Simulation summary

| Crystal | Space group | Case | Theory | Result | experimental value |
|---|---|---|---|---|---|
| CaIn intermetallic | Pm-3m, no. 221 | - | r2SCAN | heat of formation -0.58 eV/atom | - |
| Sn-doped Al39Ga6In3N48 | - | - | HSE (32% exact exchange) | ΔE_mix (unstrained binary reference) 42 meV per cation | - |
| SrNiSi | Pnma | (100) surface, no spin | r2SCAN | surface energy per unit area 0.88 J m⁻² | - |
| scandium indium fluoride (ScInF6) | R-3, no. 148 | - | r2SCAN | D_calc 3.70 g/cm³; energy relative to the most stable decomposition products 1 meV per atom; E_coh 4.99 eV/atom | - |
| Cd(IO3)2 | C2/c | - | r2SCAN | D_calc 5.64 g/cm³; energy relative to the most stable decomposition products 34 meV per atom; E_coh 2.85 eV/atom | Cd(IO3)2 (phase not stated): density 6.48 g/cm³ (298 K) |
| thallium strontium lead fluoride (Tl2Sr3Pb2F12) | C2/m, no. 12 | - | PBEsol | computed smallest direct band-gap energy E_g,dir 3.97 eV | - |
| rhombohedral Pb2ScNbO6 | R3, no. 146 | - | r2SCAN | magnetic moment per atom 0.00 μ_B/atom | - |
| KPd3In2 intermetallic | P6/mmm, no. 191 | - | r2SCAN | heat of formation -0.46 eV/atom | - |